Calculated properties

* cubic Y2O3, O–H complex (O_i–H_i), charge +1, C1 symmetry, local vibrational mode: the 3rd highest of 4, mainly a stretch of O-O: r²SCAN (remark: the structure may be metastable in r2SCAN) fraction of the mode's kinetic energy on one O atom 1.48 Å from the defect O atom 0.56, fractional contribution of the defect's oxygen atom to the kinetic energy of the mode 0.42, angular deviation from ⟨110⟩ of the motion of the oxygen atom in the defect 7 degrees